Computed values

We ran DFT (r2SCAN) on the ordered In0.5Al0.5Sb (11-20) surface [#160] (9.0 Å film) and found that its ionization potential is 4.98 eV.

When the VLa2MgO6 (11-20) surface [#148] (5.5 Å film) is calculated with DFT-PBEsol, the electron affinity is 2.78 eV.

When hafnium incorporated on the titanium sublattice in Al2Co2Ti [#139] (1 in 5) is calculated with TM, the density of states within about 0.4 eV of the Fermi level is 0.904 states/eV per atom, the spin polarisation near the Fermi level is -32.99 %, the net spin moment of the cell is 14.07 μB and the largest spin moment on one atom is 1.428 μB.

We ran DFT (r2SCAN) on a neutral zirconium vacancy (site 3 of 4) in Ga4Zr8CN3 [#164] (48-atom cell, from the pure elements) and found that its defect formation energy is 3.55 eV.